Crystal & Space group & Case & Theory & Remark & Formation energy [eV/atom] & measured \\
\hline
TaHfS2Te2 & No. 10 & 2D slab, 1-layer slab & PBE+D3(BJ) & - & -0.83 & - \\
Bi$_4$Se$_3$SI$_4$ & Pm & - & PET-MAD-S 1.6 (machine-learned potential) & - & -0.57 & - \\
ordered AlTa$_{0.75}$Nb$_{0.25}$Te$_4$ & - & 2D slab & DFT-PBEsol & - & -0.24 & - \\
PtPd$_3$Ge$_2$Si$_2$ & Pm & - & DFT-PBEsol & - & -0.58 & - \\
CsLaCdN2 & Cmc21 & - & DFT-PBE & doubtful: it includes the strain energy of another functional's geometry & -0.43 & - \\
ordered Hf$_{0.5}$Zr$_{0.5}$S$_{1.5}$Se$_{0.5}$ & Cm & 2D slab, 1-layer slab & PBE+D3(BJ) & - & -1.51 & - \\
BaSr2Pt3Sb3 & R32 & - & DFT-PBEsol & - & -0.92 & - \\
ZnO & P42/mnm & - & DFT-PBE & doubtful: it includes the strain energy of another functional's geometry & -1.39 & ZnO (wurtzite, P63mc): formation enthalpy -83.17 kcal/mol \\